{"compound": "amorphous SiO2 with 4.1 OH per nm²", "system": "band of the bend of OH bonded to Si (mixed with the antisymmetric Si-O stretch of OH bonded to Si; the 2nd highest in wavenumber of 3 such; one mode per cell) at the reacting site after the step (O)2Hf(NEtMe)2* + H2O → (O)2Hf(NEtMe)(OH)* + HNEtMe (earlier: Hf(NEtMe)4 binds at O-H and loses NEtMe as HNEtMe, then the grafted group loses NEtMe as HNEtMe to another O-H), 1.5 nm² cell", "method": "GGA-PBEsol", "remark": "not checked against measurements; one small patch, and a learned potential made the glass; the product may have lower forms; rough, from few k-points", "total in-plane IR intensity per cell (both components added) [km/mol]": 73}